[r2SCAN+rVV10 with HSE06 band edges] cubic GaSb (110) on top of rhombohedral ZnPtF6 (01-12): valence-band edge of GaSb above that of ZnPtF6 = 3.24 eV, conduction-band edge of GaSb above that of ZnPtF6 = -0.413 eV
[DFT-r2SCAN] HfTiN2 [R-3m]: first-step mass gain due to Ni uptake = 11.5 %
[r2SCAN+rVV10 with HSE06 band edges] orthorhombic NiSi (011)/cubic CuCl (110) Schottky contact (remark: this method failed a lab check: a barrier's change between two metals on one substrate): n-SBH = 1.44 eV, p-SBH = 0.924 eV
[r2SCAN+rVV10] hexagonal WSe2 (0001)/hexagonal MoS2 (0001) interface: work of separation per unit area = 0.408 J m⁻², minimum distance across the interface d_min = 3.62 angstrom, dipole-induced potential shift at the interface = -0.180 eV
[r2SCAN+rVV10 with HSE06 band edges] tetragonal TaMoN (001)/cubic BaTe (100) Schottky contact (remark: this method failed a lab check: a barrier's change between two metals on one substrate): n-SBH = 0.206 eV, p-SBH = 1.84 eV
[r2SCAN+rVV10 with HSE06 band edges] Ru (0001) on a BaO-terminated cubic perovskite-structured BaZrO3 (001) substrate: n-SBH = 2.50 eV
[r2SCAN+rVV10] hexagonal Nb2AlC (0001)/triclinic In4Sn3O12 (001) interface: minimum distance across the interface d_min = 2.02 angstrom, dipole-induced potential shift at the interface = 0.0240 eV
[r2SCAN with HSE06 band edges] a-ZrO2 with a CoW overlayer (remark: a learned potential made the glass; doubtful): p-SBH = 3.65 eV
[r2SCAN+rVV10 with HSE06 band edges] cubic SrTiO3 (110) on top of CaFe2O4-type SrY2O4 (001): valence-band edge of SrTiO3 above that of SrY2O4 = 0.160 eV, conduction-band edge of SrTiO3 above that of SrY2O4 = -1.81 eV
[r2SCAN+rVV10] Fm-3m TiN(100) on R-3m RbHoSe2(0001): minimum distance across the interface d_min = 3.33 angstrom, dipole-induced potential shift at the interface = 1.10 eV
[r2SCAN+rVV10] hexagonal GaN (11-20)/tetragonal HfO2 (100) interface: work of separation per unit area = 1.38 J m⁻², minimum distance across the interface d_min = 1.90 angstrom, dipole-induced potential shift at the interface = 1.25 eV
[r2SCAN+rVV10] cubic YMg (110)/cubic SrO (100) interface (remark: this method failed a lab check: work of separation): work of separation per unit area = 0.935 J m⁻²
[r2SCAN+rVV10 with HSE06 band edges] hexagonal WC (10-10)/cubic antiperovskite Ca3PN (110) Schottky contact (remark: this method failed a lab check: a barrier's change between two metals on one substrate): n-SBH = 1.70 eV, p-SBH = -0.0770 eV
[r2SCAN+rVV10] rhombohedral NaInS2 (10-11)/orthorhombic InS (010) interface: work of separation per unit area = 0.701 J m⁻², minimum distance across the interface d_min = 2.54 angstrom, dipole-induced potential shift at the interface = -1.72 eV
[r2SCAN+rVV10] orthorhombic Ag2SeO4 (001)/trigonal PtS2 (0001) interface: work of separation per unit area = 0.519 J m⁻², minimum distance across the interface d_min = 2.68 angstrom, dipole-induced potential shift at the interface = 0.795 eV
[r2SCAN+rVV10 with HSE06 band edges] C2/c Y2SiO5(10-1) on P4/n SrBr2(100): valence-band edge of Y2SiO5 above that of SrBr2 = -0.813 eV, conduction-band edge of Y2SiO5 above that of SrBr2 = 0.239 eV
[DFT-r2SCAN] (Ta,Ca)O_x-inserted amorphous SiO2/HfO2 (inserted cations: 75% Ta, 25% Ca) (remark: a learned potential made the glass): ΔVt = -0.268 V, thickness increment Δt = 3.00 angstrom, energy per cation relative to the crystalline oxide = -0.116 eV
[DFT-r2SCAN] fluorite-type cobalt disilicide [Fm-3m]: enthalpy of formation = -0.4 eV atom⁻¹; vs experimental value: formation enthalpy -24.6 kcal/mol (298 K)
[r2SCAN+rVV10 with HSE06 band edges] cubic BN (110) on top of cubic InAs (110): valence-band edge of BN above that of InAs = -1.91 eV, conduction-band edge of BN above that of InAs = 3.59 eV
[HSE06 + spin-orbit coupling] In0.4375Al0.1875Ga0.375P/In0.3125Ga0.6875As on In0.375Al0.625As(001): conduction-band edge of In0.3125Ga0.6875As above that of In0.4375Al0.1875Ga0.375P = -0.638 eV, valence-band edge of In0.4375Al0.1875Ga0.375P above that of In0.3125Ga0.6875As = -0.413 eV, computed energy gap of In0.4375Al0.1875Ga0.375P = 1.77 eV, computed energy gap of In0.3125Ga0.6875As = 0.719 eV
[r2SCAN+rVV10] orthorhombic Ta3N5 (110)/hexagonal InN (10-10) interface: work of separation per unit area = 2.45 J m⁻², minimum distance across the interface d_min = 2.05 angstrom, dipole-induced potential shift at the interface = 0.801 eV
[r2SCAN+rVV10] hexagonal Zr (0001)/hexagonal Li3As (0001) interface (remark: this method failed a lab check: work of separation): work of separation per unit area = 1.08 J m⁻²
[r2SCAN+rVV10] I4/mcm Co2B(211) on R-3m KLaO2(10-14) (remark: this method failed a lab check: work of separation): work of separation per unit area = 1.33 J m⁻²
[r2SCAN+rVV10] zinc-blende gallium bismuthide [F-43m]: volume = 32 Å^3/atom
[r2SCAN+rVV10] Co (10-10)–GaS monolayer interface: ideal work of separation (unrelaxed) = 0.839 J m⁻², vertical separation d_z at the interface = 2.09 angstrom, WF of the contact = 4.83 eV, vacuum-level shift ΔE_vac upon sheet adsorption = -0.624 eV
[r2SCAN+rVV10] P4/mmm TiAl(101) on P2/c ScNbO4(010): minimum distance across the interface d_min = 1.91 angstrom, dipole-induced potential shift at the interface = 0.524 eV
[r2SCAN+rVV10] rhombohedral Bi2Se3 (0001)/tetragonal AgInSe2 (110) interface: work of separation per unit area = 0.207 J m⁻², minimum distance across the interface d_min = 3.28 angstrom, dipole-induced potential shift at the interface = -0.0673 eV
[r2SCAN with HSE06 band edges] Sn/Si (001) stack: n-SBH = 0.658 eV, p-SBH = 0.461 eV; vs experimental value: Sn on Si: Schottky barrier for electrons 0.58 eV (100 to 200 K, n-type, polycrystalline contact, (111) and (100) faces, C-V)
[HSE06 + spin-orbit coupling] InAs/In0.75Al0.0625Ga0.1875As0.875Sb0.125 heterojunction, coherently strained to (001)-oriented InAs: conduction-band edge of In0.75Al0.0625Ga0.1875As0.875Sb0.125 above that of InAs = 0.0888 eV, valence-band edge of InAs above that of In0.75Al0.0625Ga0.1875As0.875Sb0.125 = -0.118 eV, computed energy gap of InAs = 0.300 eV, computed energy gap of In0.75Al0.0625Ga0.1875As0.875Sb0.125 = 0.271 eV
[r2SCAN+rVV10 with HSE06 band edges] tetragonal CsAgO (101) on top of monoclinic B4C (010): valence-band edge of CsAgO above that of B4C = -0.467 eV, conduction-band edge of CsAgO above that of B4C = -1.52 eV
[r2SCAN+rVV10] HfN (100)–Bi2Se3 monolayer interface (remark: the sheet didn't stay whole): ideal work of separation (unrelaxed) = 2.39 J m⁻², vertical separation d_z at the interface = 2.72 angstrom, WF of the contact = 2.27 eV, vacuum-level shift ΔE_vac upon sheet adsorption = 2.32 eV
[r2SCAN+rVV10] tetragonal TaO2 (110)/α-Pt2Si (101) interface: work of separation per unit area = 1.58 J m⁻², minimum distance across the interface d_min = 2.11 angstrom, contact potential V_c = -1.68 eV